DFT results

B2 CoAl (space group Pm-3m), (110) surface, 12.0 Å film by r2SCAN -> density of states within about 0.2 eV of the Fermi level 0.456 states/eV per atom
tetragonal PrAg2Si2 (space group #139) by PBE -> density of states within about 0.2 eV of the Fermi level 1.347 states/eV per atom, spin polarisation near the Fermi level 80.05 %, largest spin moment on one atom 2.029 μB
AuAl, film with its surfaces parallel to the (100) planes, about 13 Å thick, with Tl for the outermost Al by PBE -> density of states within about 0.2 eV of the Fermi level 0.393 states/eV per atom
rhombohedral CoAg (space group #166) by PBE -> density of states within about 0.2 eV of the Fermi level 0.985 states/eV per atom, mean Fermi velocity 3.558 10⁵ m/s, spin polarisation near the Fermi level -69.48 %, largest spin moment on one atom 1.793 μB
pyrite PdSe2, (010)-oriented surface, 12.5 Å film by PBEsol -> density of states within about 0.2 eV of the Fermi level 0.467 states/eV per atom
IrAsI (space group P3m1) by PBE+D3(BJ) -> density of states within about 0.2 eV of the Fermi level 0.452 states/eV per atom, mean Fermi velocity 5.602 10⁵ m/s, shear modulus (Hill average) 28.88 GPa, Young's modulus (Hill average) 75.37 GPa, elastic constant C11 142.9 GPa, elastic constant C12 56.13 GPa
tetragonal TaRe2 (space group #139), (110)-oriented surface, 8.9 Å film by PBE -> density of states within about 0.2 eV of the Fermi level 0.798 states/eV per atom
rhombohedral Si5CGe4 (space group #160), (11-20)-oriented surface, 7.5 Å film by r2SCAN -> density of states within about 0.2 eV of the Fermi level 0.208 states/eV per atom